Calculated properties

When the (1 0 0) surface plane of orthorhombic NiGe (13.3 Å film) is calculated with PBEsol, the specific surface energy is 2.06 J/m².
We ran PET-OMat-S (machine-learned potential) on the (11-20) surface plane of NiCoFe (space group P3m1) (6.2 Å film) and found that its specific surface energy is 2.38 J/m².
When the (11-20) surface plane of Be2Cd2S3Te (space group P3m1) (9.8 Å film) is calculated with PBEsol (remark: doubtful: it includes the strain energy of another functional's geometry), the specific surface energy is 0.09 J/m².
When the (100) surface of HfZrSi2 (space group P21/m) (15.9 Å film) is calculated with PBE, the specific surface energy is 1.81 J/m².
We ran PET-OMat-S (machine-learned potential) on the (0 0 1) surface plane of Sn2AgLi2 (space group I4_1/amd) (14.9 Å film) and found that its specific surface energy is 0.88 J/m².
When the (1 0 0) surface plane of α-PbO2 (5.1 Å film) is calculated with MACE-MPA-0 (machine-learned potential), the specific surface energy is 0.78 J/m².
When the (1 1 0) surface plane of ordered Hf0.5Zr0.5C (space group P4/mmm) (4.6 Å film) is calculated with LDA (remark: doubtful: it includes the strain energy of another functional's geometry), the specific surface energy is 2.22 J/m².
We ran MACE-MPA-0 (machine-learned potential) on the (110) surface of PtNiSi2 (space group P4mm) (9.2 Å film) and found that its specific surface energy is 0.91 J/m².
We ran PBE on the (1 1 0) surface plane of B2 TiCo (6.3 Å film) and found that its specific surface energy is 1.87 J/m².
We ran LDA on the (10-10) surface plane of TaZrC2 (space group R-3m) (5.6 Å film) (remark: doubtful: it includes the strain energy of another functional's geometry) and found that its specific surface energy is 3.99 J/m².
When the (10-11) surface plane of Ni4Pd (space group R-3m) (4.4 Å film) is calculated with PBEsol, the specific surface energy is 2.37 J/m².
We ran PBE on the (0 1 0) surface plane of In2Sr4PN (space group Amm2) (9.8 Å film) and found that its specific surface energy is 0.54 J/m².
When the (10-10) surface of ZrSiC2 (space group P63mc) (14.2 Å film) is calculated with PBE (remark: doubtful: it includes the strain energy of another functional's geometry), the specific surface energy is 0.89 J/m².
When the (0 0 1) surface plane of moganite (SiO2) (13.7 Å film) is calculated with BKS (force field) (remark: doubtful), the specific surface energy is 3.08 J/m². In experiments on SiO2 (amorphous), the mean surface energy is 0.26 J/m² (296 K, total surface energy, anhydrous, heat of solution).
When the (1 1 0) surface plane of ordered Ge0.5Si0.5O2 (space group I4_1md) (8.6 Å film) is calculated with PBEsol+D3(BJ) (remark: doubtful: it includes the strain energy of another functional's geometry), the specific surface energy is 1.61 J/m².
We ran PET-OMat-S (machine-learned potential) on the (1 1 0) surface plane of AlMn2Nb (space group Fm-3m) (8.5 Å film) and found that its specific surface energy is 2.08 J/m².
We ran r2SCAN on the (1 1 0) surface plane of cubic AlP (9.7 Å film) (remark: doubtful: it includes the strain energy of another functional's geometry) and found that its specific surface energy is 1.05 J/m².
We ran SevenNet-l3i5 (machine-learned potential) on the (1 1 0) surface plane of B1 RbBr (19.4 Å film) and found that its specific surface energy is 0.17 J/m².
We ran PBEsol on the (1 0 0) surface plane of Co3V (space group I4/mmm) (6.9 Å film) (remark: doubtful) and found that its specific surface energy is 3.25 J/m².
When the (0 1 0) surface plane of VTaH (space group Cm) (6.4 Å film) is calculated with PBEsol, the specific surface energy is 2.94 J/m².
We ran SevenNet-0 (machine-learned potential) on the (0 0 1) surface plane of MoW2SiGe5 (space group C2) (6.7 Å film) and found that its specific surface energy is 0.87 J/m².
When the (1 0 0) surface plane of Cd4LaNaP4 (space group P2/m) (21.0 Å film) is calculated with PBE (remark: doubtful: it includes the strain energy of another functional's geometry), the specific surface energy is 0.41 J/m².
When the (1 0 0) surface plane of NbVO4 (space group Imm2) (5.9 Å film) is calculated with PBEsol, the specific surface energy is 0.50 J/m².
When the (11-20) surface plane of AlScY2N4 (space group R3m) (8.2 Å film) is calculated with PET-OMAD-S (machine-learned potential), the specific surface energy is 2.14 J/m².
We ran PBEsol on the (311) surface of Rh (space group Fm-3m) (8.0 Å film) and found that its specific surface energy is 2.86 J/m².
We ran PBE on the (1 0 0) surface plane of tetragonal TiSrO3 (5.5 Å film) (remark: doubtful: it includes the strain energy of another functional's geometry) and found that its specific surface energy is 0.85 J/m².
We ran PBEsol on the (11-20) surface plane of ordered Mg0.5Zn0.5O (space group R-3m) (4.6 Å film) (remark: doubtful: it includes the strain energy of another functional's geometry) and found that its specific surface energy is 2.33 J/m².
When the (1 0 0) surface plane of BiSrO2I (space group Cmcm) (8.8 Å film) is calculated with r2SCAN, the specific surface energy is 0.92 J/m².
When the (1 1 1) surface plane of Al3Cu (space group Pm-3m) (6.8 Å film) is calculated with PBEsol (remark: doubtful: it includes the strain energy of another functional's geometry), the specific surface energy is 0.93 J/m².
When the (1 0 0) surface plane of ordered RuGe0.5Si0.5 (space group P2_1) (14.3 Å film) is calculated with PBE (remark: doubtful: it includes the strain energy of another functional's geometry), the specific surface energy is 1.71 J/m².
We ran PBE on the (0 0 1) surface plane of Ti2Sb (space group I4/mmm) (14.8 Å film) and found that its specific surface energy is 0.91 J/m².
When the (10-11) surface of hexagonal La2O2S (space group P-3m1) (6.2 Å film) is calculated with r2SCAN, the specific surface energy is 0.61 J/m².